Simulation summary

Compound; Symmetry; System; Method; Remark; Mean radial shift ⟨Δr⟩ of the defect's first neighbours (negative if inward) [Å]; Maximum host-atom displacement Δr_max [Å]
Sc₅Co₂Te; Fmmm; neutral Te on the Co site, supercell size: 32 atoms; r²SCAN; -; 0.180; 0.252
Ti₂Ru₃RhAl₂; Pmm2; neutral Ti on the Ru site (next to 2 Al and 6 Ti), supercell size: 32 atoms; r²SCAN; -; 0.084; 0.156
RbTbCdTe3; Cmcm; neutral Te vacancy (4-fold site), 36-atom cell; GGA-PBEsol; not the ground state; -0.274; 0.757
Zr₄Co₇Ge₆; Im3̄m; neutral Ge monovacancy, supercell size: 34 atoms; r²SCAN; -; 0.051; 0.277
Sc₃Au₂CuZn₃; P31m; neutral Sc on the Au site, supercell size: 27 atoms; r²SCAN; -; 0.099; 0.216
Y5InAl2; Fmmm; neutral Y-on-In antisite, 32-atom cell; r²SCAN; -; 0.091; 0.160
Mg₃Rh₂PdIn₃; P6̄2m; neutral In monovacancy, supercell size: 27 atoms; r²SCAN; -; -0.029; 0.218
Ga₂AlN₃; Cc; neutral Ga monovacancy (site 1 of 2), supercell size: 36 atoms; r²SCAN; -; 0.174; 0.182
Ca₂Pt₇GaP₃; I4̄m2; neutral Pt monovacancy (site 1 of 4), supercell size: 26 atoms; r²SCAN; -; -0.025; 0.088
ordered ZnS₀.₅Se₀.₅; Pmc2₁; neutral Se monovacancy (site 2 of 2), supercell size: 32 atoms; r²SCAN; -; -0.250; 0.675
NbMoNi₂Al₄; P4̄m2; neutral Al monovacancy (next to 4 Al, 4 Nb and 4 Ni), supercell size: 32 atoms; r²SCAN; -; -0.036; 0.212
IrInO₄; I4₁md; neutral In monovacancy, supercell size: 24 atoms; r²SCAN; -; 0.064; 0.220